Task: estimate the PBEsol result for a neutral He interstitial in MgLaCu2Ga2 (C2/m) (24-atom cell, from the pure elements) (remark: doubtful: it relaxed to a cell whose proportions differ from the given one's by over 8%).
Answer: formation energy E_f 1.12 eV

Q: What does PBEsol give for a neutral vacancy on the zinc sublattice in Y4ZnGa3 (Pmm2) (32-atom supercell, referenced to the pure elements)?
A: The formation energy E_f is 1.52 eV.

Task: estimate the LDA result for the neutral copper interstitial in ordered CdS0.2Te0.8 (Cm) (30-atom supercell, referenced to the pure elements) (remark: doubtful: it includes the strain energy of another functional's geometry).
Answer: formation energy E_f 1.62 eV

Task: estimate the MACE-MPA-0 (machine-learned potential) result for a neutral zinc-on-magnesium antisite defect (site 1 of 2) in Mg2Zn4SeTe5 (P3m1) (36-atom supercell, referenced to the pure elements).
Answer: formation energy E_f 0.77 eV

Task: estimate the r²SCAN+SOC result for a neutral W-on-Mo antisite (site 2 of 3) in W7Mo5 (Cmmm) (24-atom cell, Mo-rich) (remark: doubtful: it includes the strain energy of another functional's geometry).
Answer: formation energy E_f -0.02 eV

Task: estimate the PET-OMat-S (machine-learned potential) result for a neutral In vacancy (14-fold site) in SrAg4In8 (C2/m) (26-atom cell, from the pure elements).
Answer: formation energy E_f 0.40 eV

Task: estimate the HSE06 result for a neutral sodium-on-potassium antisite defect (next to 4 As, 4 K and 3 Na) in RbK3Na2As2 (P3m1) (32-atom supercell, referenced to the pure elements) (remark: doubtful: it includes the strain energy of another functional's geometry).
Answer: formation energy E_f 0.04 eV

Task: estimate the PBEsol result for a neutral vacancy on the silicon sublattice in MnAlSi (Pnma) (24-atom supercell, referenced to the pure elements).
Answer: formation energy E_f 3.34 eV

Task: estimate the PBEsol result for a neutral vacancy on the phosphorus sublattice in InGa2PAs2 (Cm) (36-atom supercell, referenced to the pure elements).
Answer: formation energy E_f 2.72 eV

Task: estimate the rVV10 result for a neutral sulfur-on-selenium antisite defect (site 1 of 4) in NbWS2Se2 (Cm) (24-atom supercell, referenced to the pure elements).
Answer: formation energy E_f -0.57 eV

Task: estimate the PBEsol result for a neutral Ge-on-Mg antisite in MgAg2GeTe4 (I-42m) (32-atom cell, from the pure elements).
Answer: formation energy E_f 2.02 eV

Task: estimate the r²SCAN result for a neutral native antimony interstitial in Ge2SbSe3 (P-1) (36-atom supercell, referenced to the pure elements) (remark: doubtful: it includes the strain energy of another functional's geometry).
Answer: formation energy E_f 1.39 eV

Task: estimate the r²SCAN+D3(BJ) result for a neutral tin-on-sulfur antisite defect in Pd3Sn2S2 (I213) (28-atom supercell, referenced to the pure elements).
Answer: formation energy E_f 0.89 eV

Q: What does r²SCAN give for a neutral Co vacancy (next to 4 Co, 6 Cu and 2 Ni) in Co3NiCu4 (Amm2) (32-atom cell, from the pure elements)?
A: The formation energy E_f is 1.18 eV.

Q: What does r²SCAN give for a neutral In-on-Sb antisite in In3GaAs3Sb (R3m) (32-atom cell, from the pure elements) (remark: doubtful)?
A: The formation energy E_f is 1.37 eV.

Task: estimate the mBEEF result for a neutral Se-on-S antisite (next to 3 Ta) in HfTaS2Se2 (P3m1) (24-atom cell, from the pure elements) (remark: doubtful: it includes the strain energy of another functional's geometry).
Answer: formation energy E_f 0.41 eV

Task: estimate the MACE-MPA-0 (machine-learned potential) result for a neutral cobalt-on-lanthanum antisite defect in La2CoNiN (P4/mmm) (30-atom supercell, referenced to the pure elements) (remark: doubtful: the cell's symmetry or starting geometry may have kept it from a lower structure).
Answer: formation energy E_f 3.63 eV

Task: estimate the optB86b-vdW result for a neutral vacancy on the platinum sublattice in LaPtCu4 (F-43m) (24-atom supercell, referenced to the pure elements) (remark: doubtful: it includes the strain energy of another functional's geometry).
Answer: formation energy E_f 2.15 eV

Q: What does PBEsol give for a neutral vacancy on the titanium sublattice in TiCu2Ge (P4/mmm) (32-atom supercell, referenced to the pure elements)?
A: The formation energy E_f is 2.52 eV.

Q: What does HSE06 give for a neutral Ni interstitial in NiBi2O6 (Pnnm) (36-atom cell, from the pure elements) (remark: doubtful: it includes the strain energy of another functional's geometry)?
A: The formation energy E_f is -4.16 eV.

Task: estimate the LDA result for a neutral vacancy on the platinum sublattice (next to 1 S and 5 Se) in TaPt2S2Se4 (Cm) (27-atom supercell, referenced to the pure elements) (remark: doubtful: it includes the strain energy of another functional's geometry).
Answer: formation energy E_f 2.05 eV

Q: What does HSE06 give for a neutral vacancy on the arsenic sublattice (site 7 of 7) in InAl7As7Sb (Cm) (48-atom supercell, referenced to the pure elements) (remark: doubtful: it includes the strain energy of another functional's geometry)?
A: The formation energy E_f is 4.67 eV.

Q: What does rev-vdW-DF2 give for a neutral vacancy on the barium sublattice (6-fold site) in Ba2Cd2Sb3 (C2/m) (28-atom supercell, referenced to the pure elements) (remark: doubtful: it includes the strain energy of another functional's geometry)?
A: The formation energy E_f is 3.57 eV.

Task: estimate the r²SCAN+rVV10 result for a neutral vacancy on the bromine sublattice (5-fold site) in Rb2ZrBr6 (I4/m) (36-atom supercell, referenced to the pure elements).
Answer: formation energy E_f 3.62 eV